r2SCAN on HSE06 geometries gives technetium replacing gallium in monoclinic gallium oxide (charge +3, spin 1/2, on the Ga site with 4 O at a mean 1.84 Å, about Cs symmetry, nucleus: Tc with 4 O at 1.73 to 1.76 Å, part of the defect and with the most spin) (remark: not checked against measurements) a quadrupole coupling eQVzz/h of ⁹⁹Tc of -18.4 MHz.
ωB97M-V/SMD//B3LYP-D4 with 12 explicit outer waters gives the [Ge(C9H6NO)(OH)5]²⁻ dianion in the aqueous phase (octahedral, singlet, ligand bound by 1 phenolic O; ligand, in any protonation state: 8-hydroxyquinolinate) a total intrinsic atomic orbital charge on the outer waters of -0.78 e.
r2SCAN+rVV10 predicts that the reaction Y-O-H* + ZrCl4 → Y-O-ZrCl3* + HCl (next cycle's ligand exchange; following O-H* + YCp3 → O-Y(C5H5)2* + CpH and then O-Y(C5H5)2* + H2O → O-Y(C5H5)(OH)* + CpH and then O-Y(C5H5)(OH)* + H2O → O-Y(OH)2* + CpH; the grafted Y is bonded to three O and one OH of the surface) on α-cristobalite SiO2(101) with 4.9 single silanols per nm² (1.63 nm² cell) (remark: a surface group had already gained or lost an atom, unlike in the equation; the starting fragment isn't quite the equation's; charges from the smooth valence density) has a Bader charge of the reacting O atom at the transition state of -1.29 e, a Bader charge of the reacting H atom at the transition state of 0.61 e, a Bader charge of the reacting Zr atom at the transition state of 2.46 e and a Bader charge of the reacting Cl atom at the transition state of -0.70 e.
ωB97M-V/SMD//B3LYP-D4 gives H2PO4⁻-mediated Si–N bond breaking in the Si(NH2)(OH)2-NHSiH3 cluster model of silicon nitride in water (3 further explicit waters, etchant at 1 mol/L, associative path) (remark: this method missed its lab check) a Gibbs energy of the product complex relative to the separated reactants (25 °C) of -24.2 kJ/mol.
r2SCAN+rVV10 predicts that the Pt/o-HfO2/Pt stack in short circuit ((001)-oriented Pca2_1 film, (110)-oriented metal) (8 cation planes thick, fcc Pt strained to fit the film, abrupt single-domain model, polarization counted from cubic fluorite, polarized from bottom to top, with one O moved from the film's outermost layer into the electrode at the bottom interface, one per 79 Å², neutral cell, planes counted from the interface that the polarization points away from) (remark: not checked against measurements; the electrode is strained by up to 6.2%; an electrode reconstructed; the defect may be spread over several sites) has a defect-induced band shift relative to the Fermi level in cation plane 7 of -0.14 eV and a defect-induced band shift relative to the Fermi level in cation plane 8 of -0.13 eV.
HSE06-D3(BJ)//r2SCAN+rVV10 with a ωB97M-V cluster correction predicts that the reaction Ge2H5* + H* → GeH2* + GeH4(g) (elimination from an adsorbed fragment; the group's GeH3 leaves with the other site's H, and its Ge atom bonds to that site) at the two atoms of one dimer (Si-Ge2H5 and Si-H) on otherwise hydrogen-terminated Si(001)-2×1 surface (2.36 nm² cell) (remark: not checked against measurements; other bonds change too) has a reaction energy (to the separated products) of 1.66 eV, a reaction energy (to the adsorbed products, before desorption) of 1.34 eV and a desorption energy of the gaseous product of 0.31 eV.
G0W0@r2SCAN + r2SCAN relaxation energies gives the arsenic interstitial in zinc-blende ZnS (remark: a lower state may be missing; an unsure finite-size correction; may be too deep; a charge may not be stable; the host's gap may be too narrow; the guest may have taken a host atom's site; not converged with the cell's size; not checked against measurements) a transition level above valence band (+3/+2) of 0.88 eV.
r2SCAN+rVV10 predicts that the reaction N2H4(g) → NH2* + NH2* (dissociative adsorption; NH2 goes to the Al atom and NH2 to the N atom) at two bonded surface atoms (bare Al and bare N) on clean AlN(10-10) surface (1.23 nm² cell) (remark: not checked against measurements; one fragment hasn't reached its own site; other bonds change too) has a reaction energy (from the separated reactants to the product) of -2.63 eV.
HSE06 hybrid DFT predicts that C on Hf's site near the interface of amorphous HfO2 on amorphous SiO2 (0.1 Å into the amorphous SiO2 from interface 2, at a site bonded to 7 O, Fermi level at the VBM of amorphous HfO2, against graphite and hcp Hf) (remark: one site in one model; includes a wider rearrangement of the stack; not converged with the cell's size; its depth differs with its charge; a hybrid's energy for a metal is a doubtful reference; not checked against measurements) has a formation energy (charge +2) of 5.54 eV.
r2SCAN meta-GGA predicts that a defect pair of the arsenic vacancy and carbon replacing arsenic in AlAs (aluminum arsenide) (charge +2, Cs symmetry, local vibrational mode: the 3rd highest of 8, mainly a stretch of Al-C) (remark: the structure may be metastable in r2SCAN) has an isotope shift of the harmonic wavenumber (¹³C in place of ¹²C at the defect's C) of -18.0 cm-1.
PBEsol on r2SCAN geometries gives cobalt replacing aluminum in AuAl2 (purple plague) [Fm-3m] (rich limits set by the pure elements or spontaneous vacancies, ignoring other compounds) (remark: not checked against measurements) a solution energy (Au-rich, Co from bulk Co) of 1.15 eV and a solution energy (Al-rich, Co from bulk Co) of 1.82 eV.
HISS gives a defect pair of the fluorine interstitial and lithium replacing gallium in GaN (gallium nitride) (net spin 1 μB at charge 0 and 0 μB at charge -1) (remark: the same atoms are lower as another defect; from an extrapolated curve; such barriers missed their lab check, and real ones can be far lower) a classical capture barrier from the configuration-coordinate curves (hole capture at charge -1) of 0.13 eV.
HSE06 hybrid DFT predicts that an O vacancy near the interface of nitrided SiO2 on 4H-SiC(11-20) (0.6 Å into the amorphous SiO2 from interface 1, at a site bonded to 2 Si) (remark: one site in one model; a metastable level; this method missed its lab check; includes rebonding) has a vertical level above valence band of 4H-SiC (charge +1 to 0) of 1.46 eV, a relaxation energy after the vertical transition (charge +1 to 0) of 1.31 eV and a mass-weighted displacement ΔQ between the charge states (+1/0) of 3.0 amu^½ Å.
LAK on r2SCAN geometries predicts that an In atom (bonded to 6 O; 3.60 Å from the defect) at an O vacancy holding one H (charge +1; as H on metal; the missing O was bonded to 4 In; nearest metals In at 1.9 Å, In at 2.1 Å, In at 2.4 Å, In at 2.6 Å and In at 3.3 Å) in a-In-Zn-O (cation ratio In:Zn = 2:1) (remark: such values missed their lab check, which had only other elements; a learned potential made the glass) has a quadrupole coupling C_Q of ¹¹⁵In of -126 MHz.
r2SCAN meta-GGA gives O substituting for C at the Si-core basal-plane 90° Shockley partial in SiC (silicon carbide) [P63mc] (4H polytype, Burgers vector 1/3⟨1-100⟩, line along ⟨11-20⟩, glide plane (0001), core structure: glide set, with the single-period reconstruction, one defect per 12.3 Å of line) (remark: this method missed its lab check in Si; the clean core has a lower form, which was corrected for) a binding energy to the dislocation (positive if they attract, Fermi level 0.51 eV above the valence band) of 0.72 eV and a binding energy to the dislocation (positive if they attract, Fermi level 2.07 eV above the valence band) of 2.30 eV.
G0W0@ωB97X-D3(BJ)//ωB97X-D3(BJ) gives gaseous Al(CF3)3 (name: tris(trifluoromethyl)aluminium) (remark: not checked against measurements) a binding energy of occupied level 8 (counted from the highest, with levels of like energy grouped) of 20.5 eV, a binding energy of occupied level 9 (counted from the highest, with levels of like energy grouped) of 23.8 eV, a binding energy of occupied level 10 (counted from the highest, with levels of like energy grouped) of 38.4 eV and a binding energy of occupied level 11 (counted from the highest, with levels of like energy grouped) of 40.8 eV.
HISS predicts that a substitutional tungsten atom in C (carbon) [Fd-3m] (net spin 0 μB at charge -2 and 1 μB at charge -3) (remark: an unsure charge correction; such values missed their lab check) has a relaxation energy (charge -2, from the geometry of charge -3) of 0.26 eV, a Huang Rhys factor (charge -2, from the geometry of charge -3) of 8.0, an effective phonon energy (charge -2, along the -2/-3 configuration coordinate) of 33 meV, a relaxation energy (charge -3, from the geometry of charge -2) of 0.50 eV, a Huang Rhys factor (charge -3, from the geometry of charge -2) of 15 and an effective phonon energy (charge -3, along the -2/-3 configuration coordinate) of 34 meV.
RPBE predicts that Na segregant at the N-terminated Cu(111)/TiN(111) coincidence interface (one solute atom per 0.66 nm², matched at 4:3 surface cells, rotated by 30°, TiN strained by -2.4% and -2.4%) (remark: not checked against measurements; an idealized interface, with no sites tried inside the TiN; the two sides sheared, so it depends on the coverage) has a segregation energy from a substitutional site in bulk Cu (negative if bound) (most stable site) of -1.30 eV.
r2SCAN meta-GGA gives the V_Si–Cl complex in TiSi2 (titanium disilicide) [Cmcm] (the lowest of the inequivalent Si sites, Cl next to 4 Ti and 8 Si) a Bader charge of Cl of -0.76 e and a Bader volume of Cl of 16.8 Å³.
HSE06 hybrid DFT predicts that interstitial O near the interface of Al2O3 on 4H-SiC(0001) (0.4 Å into the amorphous Al2O3 from interface 2, the C face, (000-1), of 4H-SiC against Al2O3, bonded to 1 C + 2 Si at charge +2, bonded to 1 Al + 1 C at charge -2) (remark: one site in one model) has a net spin moment (charge state +1) of 1 μB, a length of the O atom's shortest bond, to C (charge state +1) of 1.316 Å, an intrinsic atomic orbital (IAO) charge of the O atom (charge state +1) of -0.54 e and a largest Hirshfeld spin of one atom, on C (charge state +1) of 0.22 μB.
HSE06-D3(BJ)//r2SCAN+rVV10 predicts that the etch step (*N)3Si(OH) + H2O(g) + H2O(g) → (*N)2Si(OH)2 + *NH + H2O(g) (H2O breaking the Si-N back bond, with a second H2O as the proton's relay) on a-Si3N4 (NH2 areal density = 4.3 nm⁻², NH areal density = 4.3 nm⁻²) (at the Si that starts bonded to O at 1.65, N at 1.73, N at 1.78 and N at 1.79 Å, whose 1.78 Å bond breaks, 1.16 nm² cell) (remark: not checked against measurements; its edge-sharing tetrahedra may be unusually reactive; one patch of a glass that a learned potential made; one site of one small amorphous model; the surface is metastable, as it has a lower form) has a reaction energy (from the separated reactants to the separated products) of -0.09 eV and a reaction energy (from the separated reactants to the adsorbed products, before desorption) of -0.57 eV.
HSE06 (relaxed in HSE06) predicts that hydrogen interstitial (H_i) in a-In-Ga-Zn-O with In:Ga:Zn = 3:1:2 (mean over samples, Fermi level at the conduction band minimum, against ½H2) (remark: a learned potential made the glass; the activation energy is too high, to judge by measurements) has a lowest formation energy plus long-range migration barrier (charge +1) of 0.01 eV.
r2SCAN with HSE06 band edges predicts that Mo on Ba's site in tetragonal BaTiO3 [P4mm] (remark: the perfect host is probably unstable at 0 K; less sure for a partly filled d or f shell; the host's gap is unsure) has a transition level above valence band (+2/+1) of 2.65 eV and a transition level below conduction band (+2/+1) of 0.65 eV.
r2SCAN meta-GGA predicts that an O atom (bonded to 2 Ga and 1 Zn; 3.37 Å from the defect) at an O vacancy holding one H (charge +1; as H on metal; the missing O was bonded to 1 Ga and 3 Zn; nearest metals Zn at 1.9 Å, Zn at 1.9 Å, Ga at 2.0 Å, Zn at 2.4 Å and Zn at 3.7 Å) in a-Ga-Zn-O (cation ratio Ga:Zn = 1:1) (remark: not checked against measurements; a learned potential made the glass; without the cell's charged background, about 0.2 eV higher per unit of positive charge; with the core hole its sign may differ) has an initial-state O 1s binding-energy shift (relative to its element's mean in the defect-free film) of 0.57 eV and an initial-state O 1s binding-energy shift (relative to the same atom without the defect) of 0.23 eV.